Formula	Symmetry	System	expt.	Theory	Remark	Conduction-band effective mass [m_e]
BeHg2Mg2Te5	R3m	-	-	PBEsol+D3(BJ)	-	0.09
Al4 As3 P1	R3m, no. 160	-	-	DFT (PBEsol)	-	0.31
S5 Se1 Sn2 Zr1	P3m1, no. 156	-	-	DFT-LDA	-	0.55
aluminum tantalate	C2/m, no. 12	under biaxial strain of +1.5% in the (001) plane	-	DFT (PBE)	-	1.38
Al4 S1 Se3	P3m1, no. 156	constrained to the Ga₄Se₃S lattice	-	r2SCAN+D3(BJ)	-	0.51
HfTi3O8	Cmmm	-	-	optB88-vdW	doubtful	1.07
Ba1 Hf2 O6 Sr1	P4/mmm, no. 123	[110], [001] shear strain component = +2.4%	-	DFT (r2SCAN)	doubtful: the result may have an error that comes from the set-up or the analysis	0.49
C1 O6 Ti2	C2, no. 5	-	-	DFT-LDA	doubtful	1.84
vacancy-ordered double perovskite Rb2SnCl6	Fm-3m	-	-	optB88-vdW	-	0.44
CuGaW2O8	P2	-3% uniaxial strain along [100]	-	DFT (PBE)	doubtful: the differences between the cells may be largely numerical noise or rounding	1.59
Mo1 S1 Se3 Te2 W2	-	two-dimensional (2D) nanosheet, -1.5% equibiaxial in-plane strain	-	DFT (PBEsol)	doubtful	0.80
bridgmanite (magnesium metasilicate)	Pnma, no. 62	-	-	DFT (PBEsol)	-	0.43
Al2 Ga1 N4 Sc1	P4̄2m, no. 111	-	-	PW91	-	0.31
S2 Se2 Sn1 Ti1	P3m1, no. 156	-	-	r2SCAN+rVV10	doubtful: the gap is so narrow that the bands may be inverted	0.59
rock-salt potassium fluoride	-	pressure: 7.5 GPa	-	DFT (r2SCAN)	-	0.53
Ca1 Ge1 Mg1	F4̄3m, no. 216	-	-	vdW-DF-cx	-	0.34
Cd1 Te4 Zn3	Cm, no. 8	under biaxial strain of -0.75% in the (001) plane	-	WC	-	0.08
cesium peroxide	Immm, no. 71	+1% uniaxial strain parallel to [001]	-	DFT (PBE)	-	0.59
Cd1 Mn1 S1 Se1	P3m1, no. 156	FM ordering	-	TPSS	-	0.09
InGa5P6	P3m1	+1.8% shear strain between [1-100] and [11-20]	-	DFT (r2SCAN)	-	0.19
In1 N4 Sc1 Y2	R3̄m, no. 166	under biaxial strain of +2% in the (101̄0) plane	-	DFT (PBE)	doubtful	0.39
Al1 Br2 Cl2 Cu1	Cm, no. 8	-	-	DFT-LDA	-	0.36
Mo1 Se8 W3	P6̄m2, no. 187	constrained to the W₃MoS₈ lattice	-	r2SCAN+rVV10	-	0.38
Cd2Nb2O7	Fd-3m	-	-	DFT (PBE)	-	0.33
PbHgSe2	-	sheet, -0.75% biaxial strain in its plane	-	DFT (r2SCAN)	-	0.08
MgBi2TiO6	R3	-1.6% biaxial strain in the (0001) plane	-	RPBE	-	0.92
zinc-blende GaN	F-43m	+2.25% uniaxial strain along [001]	unstrained GaN (zincblende, F-43m): electron mass = 0.15 m_e	DFT (PBE)	-	0.14
NaLaTi2O6	P4/mmm	-	-	DFT (PBEsol)	doubtful	0.60
orthorhombic sodium tetrafluoroborate	-	[010], [001] shear strain component = +3.6%	-	DFT (PBE)	-	0.64
Br3 Ca2 Cl1	Pm, no. 6	+2.4% uniaxial strain parallel to [001]	-	DFT (PBEsol)	-	0.72
Ba3 O9 Sn2 Zr1	P4/mmm, no. 123	-	-	DFT (PBEsol)	-	0.25
Ba1 Cd1 O6 Sn2	R3, no. 146	-	-	DFT (PBEsol)	-	0.20